Calculated properties

Co2AlSi (space group Fm-3m); r2SCAN; theoretical electronic band gap: 0.00 eV
RhCoAl2 (space group Fm-3m), (110) surface, 4.1 Å film; PBEsol; theoretical electronic band gap: 0.00 eV
Nb6CoRh (space group Pm-3); HSE06; theoretical electronic band gap: 0.00 eV
Fe3GeTe2 (space group P63/mmc), freestanding sheet, 1 layer; HSE06+D3(BJ); theoretical electronic band gap: 0.00 eV
(10-10)-oriented Mg3RhAg2 surface (space group P-3m1), 3.9 Å film; HSE06; theoretical electronic band gap: 0.00 eV
Rb4Zn2PbSn (space group Amm2); vdW-DF-cx; theoretical electronic band gap: 0.42 eV
NaRhS2 (space group P-3m1); PBEsol; theoretical electronic band gap: 0.84 eV
(0 1 0)-oriented IrTe5 surface (space group C2/m), 10.2 Å film; r2SCAN; theoretical electronic band gap: 0.00 eV
(1 1 1)-oriented VCo3 surface (space group Pm-3m), 6.0 Å film; r2SCAN (remark: doubtful); theoretical electronic band gap: 0.00 eV
(0 1 0)-oriented ordered TiW0.5Mo0.5C2 surface (space group C2/m), 4.6 Å film; r2SCAN; theoretical electronic band gap: 0.00 eV
(0 0 1)-oriented Ta2PtPd4 surface (space group C2/m), 12.6 Å film; HSE06; theoretical electronic band gap: 0.00 eV
(1 1 0)-oriented RuH surface (space group Fm-3m), 9.8 Å film; PBEsol; theoretical electronic band gap: 0.00 eV
RhPt2Al4 (space group C2/m); PBEsol; theoretical electronic band gap: 0.00 eV
(1 1 0)-oriented HfPd4Zn5 surface (space group P4/mmm), 6.5 Å film; HISS; theoretical electronic band gap: 0.00 eV
Hf6Sn2Ge, (10-10) thin film, about 13 Å thick (on the ordered crystal's own axes), with Zn for the outermost Sn; HSE06; theoretical electronic band gap: 0.00 eV
(0 0 1)-oriented CoS2Cl2 surface (space group C2/m), 13.9 Å film; HISS (remark: doubtful: a missing or small moment may come from starting with too little spin, or none); theoretical electronic band gap: 0.00 eV